Simulation summary

r²SCAN+rVV10 predicts that In2HgBaTe4 in P4/nbm, tetragonal has a G-modulus of 17 GPa and a tensile modulus of 42 GPa.

r²SCAN+rVV10 predicts that InMg2CuSe4 in Cm, monoclinic has a G-modulus of 18 GPa and a tensile modulus of 49 GPa.

r²SCAN predicts that V6IrSi in Pm-3 has a G-modulus of 112 GPa and a tensile modulus of 289 GPa.

r²SCAN+U gives Ti2OsO6 in P21/c a G-modulus of 101 GPa and a tensile modulus of 266 GPa.

r²SCAN+U gives Ni2Mg3CuO6 in Cm, monoclinic a G-modulus of 107 GPa and a tensile modulus of 268 GPa.

r²SCAN gives AlCuCs4Te4 in I222, orthorhombic a G-modulus of 6 GPa and a tensile modulus of 15 GPa.

r²SCAN predicts that MgWN2 in P21/m has a G-modulus of 146 GPa and a tensile modulus of 365 GPa.

r²SCAN+U gives K2Fe2VO9P in C2/m, monoclinic a G-modulus of 21 GPa and a tensile modulus of 52 GPa.